DFT results

Au2 Ba1 Sn1 (R-3m, rhombohedral)
functional: r2SCAN
resistivity times mean free path, ρλ (along c): 133.2 10⁻¹⁶ Ω m²

C1 S1 Ti2 (R3m, rhombohedral)
functional: r2SCAN
resistivity times mean free path, ρλ (along c): 124.6 10⁻¹⁶ Ω m²

Cu1 In1 Mg1 (I4mm, tetragonal)
functional: r2SCAN
resistivity times mean free path, ρλ (along c): 34.00 10⁻¹⁶ Ω m²

B1 Ca1 Pt3 (P4mm, tetragonal), lattice parameters set to LaPt3B values
functional: r2SCAN
resistivity times mean free path, ρλ (along c): 12.50 10⁻¹⁶ Ω m²

Ba2Li (I4/mcm), on the lattice of Ba2Zn
functional: r2SCAN
resistivity times mean free path, ρλ (along c): 14.88 10⁻¹⁶ Ω m²

Y3AsS2 (P-3m1), on the lattice of Sc3AsS2
functional: r2SCAN
resistivity times mean free path, ρλ (along c): 17.46 10⁻¹⁶ Ω m²

As1 In3 P2 (P-3m1, trigonal), -1% uniaxial strain parallel to [0001]
functional: PBEsol
resistivity times mean free path, ρλ (along c): 10.39 10⁻¹⁶ Ω m²
energy relative to the unstrained cell: 0.418 meV/atom
uniaxial stress, positive in tension: -0.763 GPa

Nb2CuCS2 (P3m1)
functional: r2SCAN
resistivity times mean free path, ρλ (along c): 106.1 10⁻¹⁶ Ω m²

S1 Sc2 (P63mc, hexagonal)
functional: r2SCAN
resistivity times mean free path, ρλ (along c): 23.63 10⁻¹⁶ Ω m²

Ga1 La1 N1 Y2 (P4/mmm, tetragonal)
functional: r2SCAN
resistivity times mean free path, ρλ (along c): 23.65 10⁻¹⁶ Ω m²

Ca1 Mg1 Y1 Zn1 (P4mm, tetragonal)
functional: r2SCAN
resistivity times mean free path, ρλ (along c): 16.83 10⁻¹⁶ Ω m²

Ga2 Lu1 Pd2 (I4/mmm, tetragonal), lattice parameters set to LuPd2Si2 values
functional: PBEsol
resistivity times mean free path, ρλ (along c): 11.95 10⁻¹⁶ Ω m²

Ge1 Sc2 (P4/nmm, tetragonal), lattice parameters set to Ti2Ge values
functional: r2SCAN
resistivity times mean free path, ρλ (along c): 25.49 10⁻¹⁶ Ω m²

Ag1 Ca2 Y1 (P4mm, tetragonal)
functional: r2SCAN
remark: doubtful
resistivity times mean free path, ρλ (along c): 13.28 10⁻¹⁶ Ω m²

C1 Ge1 Si2 (P-4m2, tetragonal), at 5 gigapascals
functional: r2SCAN
resistivity times mean free path, ρλ (along c): 69.28 10⁻¹⁶ Ω m²

Ga1 Ni1 Ti2 (P4/mmm, tetragonal)
functional: PBEsol
remark: doubtful: two programs disagree under PBEsol
resistivity times mean free path, ρλ (along c): 12.36 10⁻¹⁶ Ω m²

Cu2 La1 Mg2 (I4/mmm, tetragonal), lattice parameters set to Mg2LaPt2 values
functional: r2SCAN
resistivity times mean free path, ρλ (along c): 10.68 10⁻¹⁶ Ω m²

Ag3 Ba1 Sc2 (P4/mmm, tetragonal)
functional: PBEsol
resistivity times mean free path, ρλ (along c): 23.50 10⁻¹⁶ Ω m²

Al1 Hf1 N1 Sc2 (P4/mmm, tetragonal)
functional: r2SCAN
resistivity times mean free path, ρλ (along c): 13.42 10⁻¹⁶ Ω m²

Cu3 In2 (P-3m1, trigonal)
functional: r2SCAN
resistivity times mean free path, ρλ (along c): 14.26 10⁻¹⁶ Ω m²

SrZn3Ga (I4mm)
functional: PBEsol
resistivity times mean free path, ρλ (along c): 12.37 10⁻¹⁶ Ω m²

Ba3 Li2 Zn1 (P4/mmm, tetragonal)
functional: r2SCAN
resistivity times mean free path, ρλ (along c): 21.04 10⁻¹⁶ Ω m²

Mo3 Nb1 Zr2 (R-3m, rhombohedral)
functional: r2SCAN
resistivity times mean free path, ρλ (along c): 14.12 10⁻¹⁶ Ω m²

Li1 Rh2 Ti1 (P4/mmm, tetragonal)
functional: PBEsol
remark: doubtful
resistivity times mean free path, ρλ (along c): 9.172 10⁻¹⁶ Ω m²